Calculated properties

## the gas-phase dissociative ionization e⁻ + Si(nBu)F2 → SiF2 + nBu⁺ (rearranged) + 2 e⁻
ωB97M-V//ωB97X-D3(BJ) results
remark: not checked against measurements
thermochemical reaction threshold ΔE(0 K): 8.43 eV

## H-covered Ge(110), reaction Si2H6(g) + H* → SiH3* + SiH4(g) (exchange with a surface group; the molecule's Si atom gives one of its own H atoms to the leaving group, and takes the surface's) at a surface Ge atom, 1.36 nm² cell
r2SCAN+rVV10 results
lower bound on the imaginary frequency of the transition state: 77 1/cm